formula & symmetry & case & method & mean atomic volume [Å³/atom] \\
\hline
Ni2FeMnP2 & Pmn2_1 & +1% biaxial strain in the (001) plane & PET-OMat-S (machine-learned potential) & 11.3 \\